We ran PBEsol at r2SCAN's lattice on Zr_Si–C_Si in alpha-quartz SiO₂ (defect charge 0, C1 point symmetry) (remark: the structure may be metastable in r2SCAN) and found that its average distance between the defect C atom and 3 neighboring O atoms is 1.381 Å.
When C on Al's site next to Cl on O's site in α-Al2O3 (R-3c) (charge +2, C1 symmetry) is calculated with PBEsol at r2SCAN's lattice, the average distance between the defect C atom and 3 neighboring O atoms is 1.296 Å.
When Zn_Ga–C_O in β-Ga₂O₃ (C2/m, monoclinic) (C1-symmetric configuration at the Ga (CN 4) and O (CN 3) positions, charge +3) is calculated with HSE06 at r2SCAN's lattice, the average distance between the defect C atom and 3 neighboring O atoms is 1.282 Å.